First-principles data

We ran optB88-vdW on Br2Ge3I4 (space group P-3m1, trigonal) and found that its volume is 35 Å³/atom.
We ran PBE on BrClCs2 (space group P4mm, tetragonal) (-1.5% biaxial strain in the (001) plane, other dimensions held) (remark: doubtful) and found that its hole mass (harmonic mean over directions) is 1.809 m_e.